r²SCAN-D4//ωB97X-D3(BJ) gives the gas-phase dissociative ionization e⁻ + Si(tBu)F3 → Si(tBu)F2⁺ + F + 2 e⁻ (remark: not checked against measurements) a thermochemical threshold energy at 0 K of 14.23 eV.
CCSD(T)//ωB97X-D3(BJ) gives the dissociation of an isolated HfOI molecule into HfO and I⁻ upon capture of a free electron (remark: not checked against measurements) a thermochemical threshold energy at 0 K of -0.32 eV.